pair of neutral As and Ir atoms in vacuum, head-on approach along the lowest potential curve found, at the stated c.m. energy by scalar-relativistic ωB97M-V (remark: not checked against measurements; lacks spin-orbit coupling, which matters here) -> classical turning point at 1 eV 1.722 angstrom, classical turning point at 3 eV 1.668 angstrom, classical turning point at 10 eV 1.548 angstrom, classical turning point at 30 eV 1.376 angstrom, classical turning point at 100 eV 1.143 angstrom, classical turning point at 300 eV 0.912 angstrom